We ran Boltzmann equation in r²SCAN+rVV10 on TlPb4LaSe6 in I41/amd (temperature: 300) and found that its mean lattice thermal conductivity at 300 K by the Boltzmann equation in r2SCAN is 1.04 W/(m K), its lattice thermal conductivity in its worst direction at 300 K by the Boltzmann equation in r2SCAN is 0.80 W/(m K), its ratio of the best direction's lattice thermal conductivity to the worst's at 300 K by the Boltzmann equation in r2SCAN is 1.46 and its mean width of the phonons, as a share of their frequency, at 300 K by the Boltzmann equation in r2SCAN is 7.41 %.

We ran r²SCAN with independent particles and HSE06's gap, at long wavelengths on Ba4BiZr2SbO12 in R3 and found that its long-wave birefringence by independent particles is 0.015 and its long-wave refractive index by independent particles is 2.09.

We ran r²SCAN+rVV10 on scandium oxyiodide in P21/c and found that its net magnetic moment is 0.00 μB per atom.

We ran r2SCAN meta-GGA on MgAl2SiN4 in Pmn21 (temperature: 300) and found that its lattice thermal conductivity in its best direction at 300 K by the Boltzmann equation in r2SCAN is 107.77 W/(m K), its mean lattice thermal conductivity with one isotope of each element at 300 K by the Boltzmann equation in r2SCAN is 108.41 W/(m K), its share of the heat-carrying phonons' scattering that is by four-phonon collisions at 300 K by the Boltzmann equation in r2SCAN is 2.0 %, its free path beyond which half of the heat is carried at 300 K by the Boltzmann equation in r2SCAN is 264.5 nm, its lattice thermal conductivity along a at 300 K by the Boltzmann equation in r2SCAN is 102.70 W/(m K) and its lattice thermal conductivity along b at 300 K by the Boltzmann equation in r2SCAN is 100.85 W/(m K).